First-principles data

compound; case; functional; remark; ⁵⁵Mn isotropic hyperfine coupling constant [MHz]; axial hyperfine constant b(⁵⁵Mn) (A∥ = A_iso + 2b) [MHz]
gallium nitride (GaN); hydrogen-manganese pair (H_{i}–Mn_{Ga}), charge 0, spin 5/2, about C3v symmetry, nucleus: Mn with 1 H at 1.90 Å and 4 N at 2.00 to 2.46 Å, part of the defect and with the most spin; DD-PBE0 on HSE06 geometries; "transition-metal guests' couplings missed their lab check; the orbital term is left out, and may be large"; -14.6; -4.96